DFT results

At the HSE06 hybrid DFT level, tetragonal TaNi4 (I4/m) shows a lowest zone-center optical phonon frequency (negative if imaginary) of 153.4 cm⁻¹.
At the DFT (PBEsol) level, trigonal TlIrTe2 (P-3m1) shows a lowest zone-center optical phonon frequency (negative if imaginary) of 36.27 cm⁻¹.